DFT (r2SCAN) gives Co2MnSb [Cmcm] a magnetic moment of 1.84 μ_B/atom. r2SCAN+rVV10 gives Sr4Cu3Sb4S12 [P1] a magnetic moment of 0.00 μ_B/atom. r2SCAN+rVV10 gives CsRu2Au2Ga4 [I4/mmm] a magnetic moment of 0.00 μ_B/atom. DFT (r2SCAN) predicts that Co3Ni2BeGe3 [P63/mcm] (remark: the magnetic order is undecided) has a magnetic moment of 0.26 μ_B/atom.